Relaxed structures from a DFT study of COH adsorbed on Al/Cu-terminated η2-CuAl(001) (axes b < c < a)

They can include metastable forms and reference structures, such as a clean host or a free molecule. Learned potentials proposed many of the starting structures, and made any amorphous part.

A slab (Al60CCu55HO), relaxed in rev-vdW-DF2 with the first 80 atoms held:
118
Lattice="11.861 0 0 -5.7262 10.3872 0 0 0 27.5" pbc="T T F"
Al 3.222 1.439 6
Cu 5.719 1.651 6.026
Al -0.295 3.516 6
Cu 2.202 3.728 6.026
Al 8.048 5.594 6
Cu -1.315 5.806 6.026
Al 4.531 7.671 6
Cu 7.028 7.883 6.026
Al 1.013 9.749 6
Cu 3.511 9.961 6.026
Al 8.217 1.863 6.053
Al 4.699 3.94 6.053
Al 1.182 6.018 6.053
Al -2.335 8.095 6.053
Al 6.008 10.173 6.053
Cu 1.074 1.818 7.314
Cu 9.417 3.895 7.314
Cu 5.9 5.973 7.314
Cu 2.382 8.05 7.314
Cu -1.135 10.128 7.314
Cu 10.333 1.429 7.399
Cu 6.815 3.507 7.399
Cu 3.298 5.584 7.399
Cu -0.219 7.662 7.399
Cu -3.737 9.739 7.399
Al 5.745 1.694 8.638
Al 2.228 3.772 8.638
Al -1.29 5.849 8.638
Al 7.054 7.926 8.638
Al 3.536 10.004 8.638
Al 2.954 0.985 8.86
Al -0.563 3.063 8.86
Al 7.78 5.14 8.86
Al 4.263 7.217 8.86
Al 0.745 9.295 8.86
Al 0.163 0.276 9.083
Al 8.507 2.353 9.083
Al 4.989 4.431 9.083
Al 1.472 6.508 9.083
Al -2.046 8.586 9.083
Cu 7.436 0.541 10.321
Cu 3.919 2.618 10.321
Cu 0.401 4.696 10.321
Cu -3.116 6.773 10.321
Cu 5.227 8.851 10.321
Cu 4.834 0.152 10.406
Cu 1.317 2.229 10.406
Cu -2.201 4.307 10.406
Cu 6.143 6.384 10.406
Cu 2.625 8.462 10.406
Al 9.552 0.107 11.668
Cu 0.189 0.319 11.694
Al 2.686 0.531 11.72
Al 6.035 2.185 11.668
Cu 8.532 2.397 11.694
Al -0.832 2.608 11.72
Al 2.517 4.262 11.668
Cu 5.015 4.474 11.694
Al 7.512 4.686 11.72
Al -1 6.34 11.668
Cu 1.497 6.551 11.694
Al 3.995 6.763 11.72
Al -4.518 8.417 11.668
Cu -2.02 8.629 11.694
Al 0.477 8.841 11.72
Cu 7.404 0.486 12.982
Cu 3.886 2.564 12.982
Cu 0.369 4.641 12.982
Cu -3.148 6.718 12.982
Cu 5.195 8.796 12.982
Cu 4.802 0.097 13.067
Cu 1.284 2.175 13.067
Cu -2.233 4.252 13.067
Cu 6.111 6.33 13.067
Cu 2.593 8.407 13.067
Al 0.214 0.362 14.305
Al 8.557 2.44 14.305
Al 5.04 4.517 14.305
Al 1.523 6.595 14.305
Al -1.995 8.672 14.305
Al 5.772 1.739 14.547
Al 2.253 3.856 14.52
Al -1.248 5.903 14.53
Al 7.081 7.99 14.53
Al 3.597 10.067 14.52
Al 2.986 1.044 14.791
Al -0.534 3.106 14.751
Al 7.814 5.197 14.765
Al 4.286 7.264 14.75
Al 0.781 9.352 14.792
Cu -0.305 7.522 16.046
Cu -3.818 9.597 16.046
Cu 7.7 0.964 16.128
Cu 10.262 1.284 16.084
Cu 4.161 3.054 16.127
Cu 6.743 3.385 16.079
Cu 3.204 5.452 16.084
Cu 0.664 5.129 16.193
Cu -2.883 7.17 16.163
Cu 5.479 9.29 16.192
Al 0.623 0.97 17.147
Al 8.944 3.062 17.134
Al 5.398 5.156 17.134
Al 1.857 7.246 17.148
Cu 3.113 1.094 17.331
Al 5.638 1.515 17.346
Cu -0.447 3.201 17.258
Al 2.033 3.364 17.329
Cu 7.867 5.289 17.287
Al -1.506 5.461 17.325
Cu 4.327 7.387 17.258
Al 6.818 7.55 17.325
Al -1.757 9.075 17.276
Cu 0.764 9.487 17.332
Al 3.273 9.636 17.329
C 4.79 0.08 18.41
O -1.018 10.346 19.806
H 5.154 0.712 20.234

A slab (Al60CCu55HO), relaxed in rev-vdW-DF2 with the first 80 atoms held:
118
Lattice="11.861 0 0 -5.7262 10.3872 0 0 0 27.5" pbc="T T F"
Al 3.222 1.439 6
Cu 5.719 1.651 6.026
Al -0.295 3.516 6
Cu 2.202 3.728 6.026
Al 8.048 5.594 6
Cu -1.315 5.806 6.026
Al 4.531 7.671 6
Cu 7.028 7.883 6.026
Al 1.013 9.749 6
Cu 3.511 9.961 6.026
Al 8.217 1.863 6.053
Al 4.699 3.94 6.053
Al 1.182 6.018 6.053
Al -2.335 8.095 6.053
Al 6.008 10.173 6.053
Cu 1.074 1.818 7.314
Cu 9.417 3.895 7.314
Cu 5.9 5.973 7.314
Cu 2.382 8.05 7.314
Cu -1.135 10.128 7.314
Cu 10.333 1.429 7.399
Cu 6.815 3.507 7.399
Cu 3.298 5.584 7.399
Cu -0.219 7.662 7.399
Cu -3.737 9.739 7.399
Al 5.745 1.694 8.638
Al 2.228 3.772 8.638
Al -1.29 5.849 8.638
Al 7.054 7.926 8.638
Al 3.536 10.004 8.638
Al 2.954 0.985 8.86
Al -0.563 3.063 8.86
Al 7.78 5.14 8.86
Al 4.263 7.217 8.86
Al 0.745 9.295 8.86
Al 0.163 0.276 9.083
Al 8.507 2.353 9.083
Al 4.989 4.431 9.083
Al 1.472 6.508 9.083
Al -2.046 8.586 9.083
Cu 7.436 0.541 10.321
Cu 3.919 2.618 10.321
Cu 0.401 4.696 10.321
Cu -3.116 6.773 10.321
Cu 5.227 8.851 10.321
Cu 4.834 0.152 10.406
Cu 1.317 2.229 10.406
Cu -2.201 4.307 10.406
Cu 6.143 6.384 10.406
Cu 2.625 8.462 10.406
Al 9.552 0.107 11.668
Cu 0.189 0.319 11.694
Al 2.686 0.531 11.72
Al 6.035 2.185 11.668
Cu 8.532 2.397 11.694
Al -0.832 2.608 11.72
Al 2.517 4.262 11.668
Cu 5.015 4.474 11.694
Al 7.512 4.686 11.72
Al -1 6.34 11.668
Cu 1.497 6.551 11.694
Al 3.995 6.763 11.72
Al -4.518 8.417 11.668
Cu -2.02 8.629 11.694
Al 0.477 8.841 11.72
Cu 7.404 0.486 12.982
Cu 3.886 2.564 12.982
Cu 0.369 4.641 12.982
Cu -3.148 6.718 12.982
Cu 5.195 8.796 12.982
Cu 4.802 0.097 13.067
Cu 1.284 2.175 13.067
Cu -2.233 4.252 13.067
Cu 6.111 6.33 13.067
Cu 2.593 8.407 13.067
Al 0.214 0.362 14.305
Al 8.557 2.44 14.305
Al 5.04 4.517 14.305
Al 1.523 6.595 14.305
Al -1.995 8.672 14.305
Al 2.251 3.855 14.527
Al -1.255 5.909 14.536
Al 7.092 7.987 14.543
Al 3.614 10.062 14.519
Al 5.743 1.724 14.559
Al 2.94 1.042 14.739
Al 7.802 5.156 14.671
Al 0.784 9.294 14.71
Al -0.548 3.099 14.772
Al 4.286 7.253 14.767
Cu 7.664 0.882 15.961
Cu 6.728 3.381 16.009
Cu 10.165 1.318 16.15
Cu 4.143 3.023 16.07
Cu 3.233 5.413 16.133
Cu -0.299 7.521 16.07
Cu -3.822 9.618 16.081
Cu 0.634 5.112 16.19
Cu -2.831 7.264 16.166
Cu 5.474 9.286 16.191
Al 0.568 1.002 17.115
Cu 7.9 5.347 17.078
Al 1.893 7.22 17.119
Al -1.603 9.335 17.132
Cu 0.839 9.455 17.218
Cu 3.076 1.162 17.261
Cu -0.553 3.197 17.304
Al 1.992 3.379 17.316
Al 5.402 5.037 17.346
Al -1.568 5.41 17.276
Cu 4.355 7.342 17.282
Al 6.805 7.503 17.283
Al 3.289 9.639 17.31
Al 5.624 1.383 17.459
Al 8.726 2.921 17.552
C 6.792 2.863 18.106
O 6.038 4.016 18.874
H 5.427 3.586 19.504

A slab (Al60CCu55HO), relaxed in rev-vdW-DF2 with the first 80 atoms held:
118
Lattice="11.861 0 0 -5.7262 10.3872 0 0 0 27.5" pbc="T T F"
Al 3.222 1.439 6
Cu 5.719 1.651 6.026
Al -0.295 3.516 6
Cu 2.202 3.728 6.026
Al 8.048 5.594 6
Cu -1.315 5.806 6.026
Al 4.531 7.671 6
Cu 7.028 7.883 6.026
Al 1.013 9.749 6
Cu 3.511 9.961 6.026
Al 8.217 1.863 6.053
Al 4.699 3.94 6.053
Al 1.182 6.018 6.053
Al -2.335 8.095 6.053
Al 6.008 10.173 6.053
Cu 1.074 1.818 7.314
Cu 9.417 3.895 7.314
Cu 5.9 5.973 7.314
Cu 2.382 8.05 7.314
Cu -1.135 10.128 7.314
Cu 10.333 1.429 7.399
Cu 6.815 3.507 7.399
Cu 3.298 5.584 7.399
Cu -0.219 7.662 7.399
Cu -3.737 9.739 7.399
Al 5.745 1.694 8.638
Al 2.228 3.772 8.638
Al -1.29 5.849 8.638
Al 7.054 7.926 8.638
Al 3.536 10.004 8.638
Al 2.954 0.985 8.86
Al -0.563 3.063 8.86
Al 7.78 5.14 8.86
Al 4.263 7.217 8.86
Al 0.745 9.295 8.86
Al 0.163 0.276 9.083
Al 8.507 2.353 9.083
Al 4.989 4.431 9.083
Al 1.472 6.508 9.083
Al -2.046 8.586 9.083
Cu 7.436 0.541 10.321
Cu 3.919 2.618 10.321
Cu 0.401 4.696 10.321
Cu -3.116 6.773 10.321
Cu 5.227 8.851 10.321
Cu 4.834 0.152 10.406
Cu 1.317 2.229 10.406
Cu -2.201 4.307 10.406
Cu 6.143 6.384 10.406
Cu 2.625 8.462 10.406
Al 9.552 0.107 11.668
Cu 0.189 0.319 11.694
Al 2.686 0.531 11.72
Al 6.035 2.185 11.668
Cu 8.532 2.397 11.694
Al -0.832 2.608 11.72
Al 2.517 4.262 11.668
Cu 5.015 4.474 11.694
Al 7.512 4.686 11.72
Al -1 6.34 11.668
Cu 1.497 6.551 11.694
Al 3.995 6.763 11.72
Al -4.518 8.417 11.668
Cu -2.02 8.629 11.694
Al 0.477 8.841 11.72
Cu 7.404 0.486 12.982
Cu 3.886 2.564 12.982
Cu 0.369 4.641 12.982
Cu -3.148 6.718 12.982
Cu 5.195 8.796 12.982
Cu 4.802 0.097 13.067
Cu 1.284 2.175 13.067
Cu -2.233 4.252 13.067
Cu 6.111 6.33 13.067
Cu 2.593 8.407 13.067
Al 0.214 0.362 14.305
Al 8.557 2.44 14.305
Al 5.04 4.517 14.305
Al 1.523 6.595 14.305
Al -1.995 8.672 14.305
Al 2.254 3.856 14.52
Al -1.248 5.903 14.53
Al 7.081 7.989 14.53
Al 3.597 10.068 14.52
Al 5.77 1.737 14.551
Al 2.988 1.045 14.793
Al -0.533 3.105 14.75
Al 7.814 5.197 14.765
Al 4.286 7.264 14.75
Al 0.781 9.354 14.793
Cu -0.304 7.522 16.044
Cu -3.819 9.598 16.044
Cu 7.698 0.965 16.129
Cu 10.261 1.284 16.084
Cu 4.162 3.053 16.128
Cu 6.743 3.385 16.078
Cu 3.204 5.452 16.084
Cu 0.664 5.129 16.193
Cu -2.882 7.171 16.166
Cu 5.478 9.291 16.193
Al 0.623 0.972 17.146
Al 8.942 3.06 17.137
Al 5.397 5.154 17.137
Al 1.858 7.248 17.146
Cu 3.112 1.096 17.332
Cu -0.447 3.201 17.258
Al 2.033 3.365 17.329
Cu 7.867 5.288 17.287
Al -1.507 5.459 17.324
Cu 4.327 7.387 17.258
Al 6.816 7.549 17.324
Al -1.75 9.088 17.26
Cu 0.764 9.488 17.333
Al 3.273 9.637 17.329
Al 5.642 1.523 17.358
C 4.791 0.083 18.411
O 4.837 0.165 19.812
H -1.342 9.784 20.204

A slab (Al60CCu55HO), relaxed in rev-vdW-DF2 with the first 80 atoms held:
118
Lattice="11.861 0 0 -5.7262 10.3872 0 0 0 27.5" pbc="T T F"
Al 3.222 1.439 6
Cu 5.719 1.651 6.026
Al -0.295 3.516 6
Cu 2.202 3.728 6.026
Al 8.048 5.594 6
Cu -1.315 5.806 6.026
Al 4.531 7.671 6
Cu 7.028 7.883 6.026
Al 1.013 9.749 6
Cu 3.511 9.961 6.026
Al 8.217 1.863 6.053
Al 4.699 3.94 6.053
Al 1.182 6.018 6.053
Al -2.335 8.095 6.053
Al 6.008 10.173 6.053
Cu 1.074 1.818 7.314
Cu 9.417 3.895 7.314
Cu 5.9 5.973 7.314
Cu 2.382 8.05 7.314
Cu -1.135 10.128 7.314
Cu 10.333 1.429 7.399
Cu 6.815 3.507 7.399
Cu 3.298 5.584 7.399
Cu -0.219 7.662 7.399
Cu -3.737 9.739 7.399
Al 5.745 1.694 8.638
Al 2.228 3.772 8.638
Al -1.29 5.849 8.638
Al 7.054 7.926 8.638
Al 3.536 10.004 8.638
Al 2.954 0.985 8.86
Al -0.563 3.063 8.86
Al 7.78 5.14 8.86
Al 4.263 7.217 8.86
Al 0.745 9.295 8.86
Al 0.163 0.276 9.083
Al 8.507 2.353 9.083
Al 4.989 4.431 9.083
Al 1.472 6.508 9.083
Al -2.046 8.586 9.083
Cu 7.436 0.541 10.321
Cu 3.919 2.618 10.321
Cu 0.401 4.696 10.321
Cu -3.116 6.773 10.321
Cu 5.227 8.851 10.321
Cu 4.834 0.152 10.406
Cu 1.317 2.229 10.406
Cu -2.201 4.307 10.406
Cu 6.143 6.384 10.406
Cu 2.625 8.462 10.406
Al 9.552 0.107 11.668
Cu 0.189 0.319 11.694
Al 2.686 0.531 11.72
Al 6.035 2.185 11.668
Cu 8.532 2.397 11.694
Al -0.832 2.608 11.72
Al 2.517 4.262 11.668
Cu 5.015 4.474 11.694
Al 7.512 4.686 11.72
Al -1 6.34 11.668
Cu 1.497 6.551 11.694
Al 3.995 6.763 11.72
Al -4.518 8.417 11.668
Cu -2.02 8.629 11.694
Al 0.477 8.841 11.72
Cu 7.404 0.486 12.982
Cu 3.886 2.564 12.982
Cu 0.369 4.641 12.982
Cu -3.148 6.718 12.982
Cu 5.195 8.796 12.982
Cu 4.802 0.097 13.067
Cu 1.284 2.175 13.067
Cu -2.233 4.252 13.067
Cu 6.111 6.33 13.067
Cu 2.593 8.407 13.067
Al 0.214 0.362 14.305
Al 8.557 2.44 14.305
Al 5.04 4.517 14.305
Al 1.523 6.595 14.305
Al -1.995 8.672 14.305
Al 5.779 1.757 14.543
Al 2.263 3.83 14.54
Al -1.229 5.912 14.526
Al 3.55 10.099 14.52
Al 7.078 7.935 14.568
Al 2.96 1.01 14.668
Al 7.837 5.153 14.735
Al 4.243 7.253 14.712
Al -0.54 3.095 14.772
Al 0.766 9.332 14.768
Cu 5.419 9.217 15.966
Cu -3.805 9.604 16.002
Cu 10.313 1.231 16.15
Cu 6.749 3.373 16.08
Cu 3.215 5.448 16.073
Cu -2.869 7.17 16.08
Cu -0.335 7.521 16.131
Cu 7.694 0.966 16.193
Cu 4.211 3.107 16.162
Cu 0.654 5.102 16.192
Cu 3.074 1.196 17.073
Al 8.946 3.059 17.117
Al 5.434 5.184 17.132
Al 1.894 7.222 17.122
Cu 4.366 7.381 17.222
Al 5.487 1.268 17.284
Cu -0.45 3.139 17.303
Al 1.98 3.322 17.283
Cu 7.876 5.33 17.251
Al -1.52 5.454 17.314
Al -1.728 9.226 17.345
Cu 0.804 9.434 17.283
Al 3.334 9.611 17.308
Al 0.557 0.745 17.529
Al 6.855 7.678 17.488
C -4.284 9.418 18.123
O -2.938 9.246 18.894
H -2.82 10.021 19.481

A slab (Al60CCu55HO), relaxed in rev-vdW-DF2 with the first 80 atoms held:
118
Lattice="11.861 0 0 -5.7262 10.3872 0 0 0 27.5" pbc="T T F"
Al 3.222 1.439 6
Cu 5.719 1.651 6.026
Al -0.295 3.516 6
Cu 2.202 3.728 6.026
Al 8.048 5.594 6
Cu -1.315 5.806 6.026
Al 4.531 7.671 6
Cu 7.028 7.883 6.026
Al 1.013 9.749 6
Cu 3.511 9.961 6.026
Al 8.217 1.863 6.053
Al 4.699 3.94 6.053
Al 1.182 6.018 6.053
Al -2.335 8.095 6.053
Al 6.008 10.173 6.053
Cu 1.074 1.818 7.314
Cu 9.417 3.895 7.314
Cu 5.9 5.973 7.314
Cu 2.382 8.05 7.314
Cu -1.135 10.128 7.314
Cu 10.333 1.429 7.399
Cu 6.815 3.507 7.399
Cu 3.298 5.584 7.399
Cu -0.219 7.662 7.399
Cu -3.737 9.739 7.399
Al 5.745 1.694 8.638
Al 2.228 3.772 8.638
Al -1.29 5.849 8.638
Al 7.054 7.926 8.638
Al 3.536 10.004 8.638
Al 2.954 0.985 8.86
Al -0.563 3.063 8.86
Al 7.78 5.14 8.86
Al 4.263 7.217 8.86
Al 0.745 9.295 8.86
Al 0.163 0.276 9.083
Al 8.507 2.353 9.083
Al 4.989 4.431 9.083
Al 1.472 6.508 9.083
Al -2.046 8.586 9.083
Cu 7.436 0.541 10.321
Cu 3.919 2.618 10.321
Cu 0.401 4.696 10.321
Cu -3.116 6.773 10.321
Cu 5.227 8.851 10.321
Cu 4.834 0.152 10.406
Cu 1.317 2.229 10.406
Cu -2.201 4.307 10.406
Cu 6.143 6.384 10.406
Cu 2.625 8.462 10.406
Al 9.552 0.107 11.668
Cu 0.189 0.319 11.694
Al 2.686 0.531 11.72
Al 6.035 2.185 11.668
Cu 8.532 2.397 11.694
Al -0.832 2.608 11.72
Al 2.517 4.262 11.668
Cu 5.015 4.474 11.694
Al 7.512 4.686 11.72
Al -1 6.34 11.668
Cu 1.497 6.551 11.694
Al 3.995 6.763 11.72
Al -4.518 8.417 11.668
Cu -2.02 8.629 11.694
Al 0.477 8.841 11.72
Cu 7.404 0.486 12.982
Cu 3.886 2.564 12.982
Cu 0.369 4.641 12.982
Cu -3.148 6.718 12.982
Cu 5.195 8.796 12.982
Cu 4.802 0.097 13.067
Cu 1.284 2.175 13.067
Cu -2.233 4.252 13.067
Cu 6.111 6.33 13.067
Cu 2.593 8.407 13.067
Al 0.214 0.362 14.305
Al 8.557 2.44 14.305
Al 5.04 4.517 14.305
Al 1.523 6.595 14.305
Al -1.995 8.672 14.305
Al 5.789 1.781 14.521
Al 7.108 8.005 14.52
Al 3.533 9.997 14.536
Al 2.256 3.825 14.564
Al -1.258 5.901 14.562
Al 2.988 1.018 14.742
Al 7.793 5.184 14.743
Al 4.314 7.23 14.742
Al 0.73 9.345 14.736
Al -0.505 3.166 14.876
Cu 10.227 1.254 15.877
Cu 7.666 0.923 16.077
Cu 6.796 3.33 16.131
Cu 3.221 5.457 16.081
Cu -0.296 7.533 16.077
Cu 5.449 9.235 16.072
Cu -3.878 9.634 16.125
Cu 4.203 3.057 16.167
Cu -2.872 7.232 16.166
Cu 0.649 5.119 16.258
Al 5.441 5.145 17.116
Al 1.915 7.262 17.147
Al -1.642 9.325 17.116
Al 0.484 1.106 17.173
Cu 2.99 1.171 17.247
Al 9.08 3.016 17.204
Cu 7.927 5.256 17.249
Al 5.517 1.306 17.299
Cu 4.36 7.405 17.275
Al 6.822 7.539 17.298
Cu 0.852 9.467 17.261
Al 2.083 3.448 17.382
Al -1.507 5.568 17.381
Al 3.358 9.721 17.456
C 10.498 1.672 17.873
Cu -0.335 3.462 17.877
O 9.783 0.602 18.781
H 10.421 0.269 19.443
